Simulation summary

When a Zn atom (neighbours O at 1.80, 1.85 and 1.99 Å; nearest metal Zn at 2.85 Å; 2.4 Å from the defect) at an O vacancy (charge +2; the missing O was bonded to 2 In, 1 Ga and 1 Zn; nearest metals In at 2.3 Å, Zn at 2.4 Å, In at 2.4 Å, Ga at 2.7 Å and Zn at 3.2 Å) in a-InGaZnO4 cooled at a rate of 3 × 10¹² K/s is calculated with LAK on r2SCAN geometries (remark: such values missed their lab check; a learned potential made the glass; the sign means little, as η is near 1), the QCC C_Q for Zn-67 is 52.4 MHz and the quadrupole asymmetry parameter η is 0.85.